DFT results

amorphous In-Ga-Zn-O (In:Ga:Zn = 2:1:1), O atom (neighbours Ga at 1.83 Å (which has 4 O), Zn at 1.93 Å (5 O), In at 2.25 Å (6 O)), defect-free, melt-quenched sample 8 by LAK ΔSCF on r2SCAN geometries (remark: not checked against measurements; a learned potential made the glass) -> O 1s chemical shift in binding energy, referenced to the average of all O sites in the defect-free film -0.30 eV
BN (F-43m), O on N's site next to a vacancy of B, charge +1, spin 3/2, about C3v symmetry, nucleus: N with 4 B at 1.56 to 1.57 Å, 2.41 Å from the atom with the most spin, mean of 6 alike by HSE06 (remark: a state with opposed spins is lower; not HSE06's ground state) -> isotropic hyperfine parameter A_iso of ¹⁴N 2.65 MHz, ¹⁴N anisotropic hyperfine constant b (A∥ = a + 2b) 1.13 MHz, quadrupolar coupling constant C_Q for nitrogen-14 0.42 MHz, EFG asymmetry parameter η 0.04, site spin magnetisation (Voronoi-cell integration) 0.052 electrons, s-orbital spin population in the atom's PAW sphere 0.004 electrons
WS₂, knocked-on tungsten atom, polytype 2H, knock-on atom with 6 bonds to S, 150-atom box at 0 K, r2SCAN+rVV10 cell parameters, knock-on direction roughly 3° from [1̄010] and 38° away from heading toward a bonded neighbor, S atom 1.9 Å ahead lying 1.5 Å off the launch axis, initial kinetic energy 32.6 eV, one simulation by r2SCAN molecular dynamics (remark: may be off, as a trajectory didn't conserve energy well) -> potential energy relative to the perfect crystal at 97.92 fs 25.83 eV, potential energy relative to the perfect crystal at 139.74 fs 23.60 eV, potential energy relative to the perfect crystal at 208.82 fs 23.91 eV, potential energy relative to the perfect crystal at 312.97 fs 21.25 eV, potential energy relative to the perfect crystal at 472.44 fs 19.68 eV, potential energy relative to the perfect crystal at 706.75 fs 19.10 eV
one Cu adatom at the A step of Mg(0001), the step with a square microfacet by r2SCAN+rVV10 (remark: the adatom is metastable, as it's lower once it enters or rearranges the surface) -> distance to the closest Mg atom at the foot of the step 2.53 Å, size of the Hirshfeld local spin moment at the step foot 0.00 Bohr magnetons
reactant complex of the gas-phase oxidative addition Ru(cod)(CO)2 + H2O → RuH(cod)(OH)(CO)2, singlet; cod: 1,5-cyclooctadiene by PBE0-D3(BJ)//ωB97X-D3(BJ) (remark: not checked against measurements) -> ΔH(298 K) relative to separated reactants -24.6 kJ mol⁻¹
amorphous InZnO_x (In/Zn = 1/1), random atom, non-defective by HSE06 ΔSCF on r2SCAN geometries (remark: not checked against measurements; a learned potential made the glass) -> In 3d BE shift vs. the defect-free film's In mean (average of 14 sites) 0.08 eV, In 3d chemical shift with respect to the average In 3d binding energy in the defect-free film, lowest of 14 sites -0.27 eV, ΔBE(In 3d) relative to the In mean in the defect-free film (max of 14 sites) 0.63 eV, intersite spread in the chemical shift of the In 3d photoelectron binding energy (1σ, 14 sites) 0.31 eV, In 3d XPS binding-energy shift from the element's average in the defect-free film (mean over the 7 sites 5-fold coordinated by O) -0.05 eV, In 3d XPS binding-energy shift from the element's average in the defect-free film (mean over the 7 sites 6-fold coordinated by O) 0.20 eV
gas-phase dissociative ionization e⁻ + SnMe(NMe2) → SnMe + NMe2⁺ (rearranged) + 2 e⁻ by PBE0-D3(BJ)//ωB97X-D3(BJ) (remark: not checked against measurements) -> thermochemical threshold at 0 K 8.50 eV
the gas-phase protolysis W(OH)3Cl2 + H2O → W(OH)4Cl + HCl by ωB97X-D3(BJ) (remark: a structure keeps a stray imaginary mode) -> ΔS‡ (298 K, 1 bar, doublet path, vs. separated reactants) -149.4 J/(mol K), vibrational zero-point component of Δ‡H on the doublet PES referenced to the separated reactants -6.0 kJ mol⁻¹
α-cristobalite SiO₂(101) surface with 4.9 single silanol groups/nm², reaction O-AlMe(OiPr)* + H2O → O-AlMe(OH)* + iPrOH (co-reactant's ligand exchange; following O-H* + AlMe2(OiPr) → O-AlMe(OiPr)* + CH4; the grafted Al is bonded to one O and one OH of the surface), A_cell = 1.63 nm² by HSE06-D3(BJ)//r2SCAN+rVV10 (remark: r2SCAN+rVV10 missed its lab check on barriers) -> activation energy from the adsorbed state 0.32 eV, transition state energy E_TS referenced to the non-interacting reactants -0.65 eV, reverse activation energy relative to the adsorbed products 0.11 eV, overall ΔE‡ including the desorption step (greatest rise from any state to any that follows it) 1.51 eV
clean m-HfO₂(1̄11), O atom (bonded to C and Si, and to Hf of the surface) of intact adsorbed SiMe3(OMe), areal coverage of 0.76 per square nanometer by r2SCAN ΔSCF on r2SCAN+rVV10 geometries (remark: its lab check passed, but had no case like this) -> O 1s core-level binding energy (CLBE, from the surface's pre-adsorption vacuum level, aligned to one measured peak) 538.28 eV, ΔE_B(O 1s) relative to the substrate line 2.80 eV, initial-state contribution to the substrate-referenced oxygen 1s binding-energy shift 1.58 eV, final-state (screening) contribution to the O 1s binding energy shift from the substrate line 1.22 eV
tin on the gallium site with added hydrogen near the interface of a-HfO₂ on a-InGa₃Zn₂O₈, 1.2 angstroms inside the InGa₃Zn₂O₈ (amorphous) from interface 1 by HISS (remark: one site in one model; shallow levels aren't counted; includes a wider rearrangement of the stack) -> equilibrium charge state over the entire bandgap of amorphous InGa₃Zn₂O₈ 2 e
gaseous SbMe2(NEtMe)⁺, doublet, cation of: (ethylmethylamido)dimethylantimony by ωB97X-D3(BJ) -> vibrational zero-point energy 5.002 eV